Q: What does HISS give for a (10-11)-oriented Ca3Mg4Y2 surface (P-3m1) (slab thickness = 12.9 Å)?
A: The computed energy gap is 0.00 eV.

Task: estimate the HSE06 result for IrAlO4 (I41md).
Answer: computed energy gap 0.00 eV